First-principles data

IF7 (space group No. 41)
functional: r²SCAN+rVV10
hole mass parallel to the c-axis: 5.7 m_0

Pb2(CN2)Br2 (space group No. 12)
functional: r²SCAN+rVV10
a-axis hole effective mass: 0.31 m_0
effective mass of holes in the b direction: 1.3 m_0
effective mass of holes along c*: 2.0 m_0

CuAsO4 (space group No. 12)
functional: r²SCAN+rVV10
hole effective mass at 26 degrees from the direction perpendicular to the ab plane: 2.2 m_0
effective mass of holes in the b direction: 3.1 m_0
hole effective mass mh* at 4° to the [101] axis: 4.8 m_0

Rb3Bi5Cu2S10 (space group No. 58)
functional: r²SCAN+rVV10
hole mass parallel to the c-axis: 0.44 m_0

CsFe(SO4)2 (space group P-3)
functional: r²SCAN+U
mh (∥ ab): 12 m_0
hole mass parallel to the c-axis: 6.4 m_0

La2SeF4 (space group No. 166)
functional: r²SCAN
mh (∥ ab): 1.0 m_0

C25H30Cl2FeN6O8 (space group No. 1)
functional: r²SCAN+rVV10
a-axis hole effective mass: 6.8 m_0

KTb(C2O4)(SO4)·H2O (space group No. 14)
functional: r²SCAN+rVV10
a-axis hole effective mass: 7.5 m_0

Co2Si(P2O7)2 (space group C2/c)
functional: r²SCAN+U
effective mass of holes in the b direction: 3.5 m_0

Pu(TeO3)2 (space group No. 14)
functional: r²SCAN
hole effective mass at 2 degrees from the crystallographic c direction: 1.8 m_0

C15H9NO3 (space group No. 4)
functional: r²SCAN+rVV10
effective mass of holes in the b direction: 14 m_0
hole effective mass at 2 degrees from the crystallographic a direction: 16 m_0

Ca5GeBi2 (space group No. 62)
functional: r²SCAN+rVV10
a-axis hole effective mass: 0.24 m_0
hole mass parallel to the c-axis: 1.1 m_0
effective mass of holes in the b direction: 3.0 m_0

SrCaIn2Br6 (space group R3)
functional: r²SCAN+rVV10
mh (∥ ab): 4.0 m_0
hole mass parallel to the c-axis: 5.1 m_0

Cs2SiB4S9 (space group C2)
functional: r²SCAN+rVV10
hole effective mass mh* at 19° to the [101] axis: 1.7 m_0
effective mass of holes in the b direction: 3.3 m_0
hole effective mass mh* at 4° to the [10−1] axis: 4.5 m_0

Ba2GeO4 (space group No. 14)
functional: r²SCAN
hole effective mass at 5 degrees from the crystallographic a direction: 8.7 m_0
effective mass of holes in the b direction: 24 m_0
hole effective mass at 5 degrees from the direction perpendicular to the ab plane: 24 m_0

ZnV2O4 (space group No. 88)
functional: r²SCAN+U
mh (∥ ab): 3.9 m_0
hole mass parallel to the c-axis: 19 m_0

RbRa2BiO5 (space group No. 71)
functional: r²SCAN
hole mass parallel to the c-axis: 2.5 m_0
a-axis hole effective mass: 2.7 m_0
effective mass of holes in the b direction: 6.4 m_0

CrOBr (space group No. 59)
functional: r²SCAN+U+rVV10
effective mass of holes in the b direction: 0.50 m_0
hole mass parallel to the c-axis: 1.8 m_0
a-axis hole effective mass: 3.6 m_0

HgSe (space group No. 62)
functional: r²SCAN+rVV10
effective mass of holes in the b direction: 0.093 m_0
hole mass parallel to the c-axis: 0.65 m_0
a-axis hole effective mass: 5.8 m_0
observed: HgSe (zinc blende, F-43m): hole mass 0.78 m_e (single value), hole mass 0.78 m_e

CuBr2·4H2O (space group No. 14)
functional: r²SCAN+rVV10
effective mass of holes in the b direction: 1.6 m_0
a-axis hole effective mass: 3.4 m_0
effective mass of holes along c*: 36 m_0

LiSr3TaO6 (space group No. 167)
functional: r²SCAN
mh (∥ ab): 4.7 m_0
hole mass parallel to the c-axis: 2.3 m_0

HoLu2N3 (space group No. 164)
functional: r²SCAN
mh (∥ ab): 0.46 m_0
hole mass parallel to the c-axis: 0.47 m_0

La2PdTe3 (space group No. 62)
functional: r²SCAN+rVV10
effective mass of holes in the b direction: 0.26 m_0
a-axis hole effective mass: 0.63 m_0
hole mass parallel to the c-axis: 4.3 m_0

YInSe2 (space group No. 166)
functional: r²SCAN+rVV10
mh (∥ ab): 0.38 m_0
hole mass parallel to the c-axis: 0.13 m_0